AlIn<sub>2</sub>GaSe<sub>2</sub>S<sub>2</sub> (space group Cm)
functional: r2SCAN+D3(BJ)
volume: 24 Å^3/atom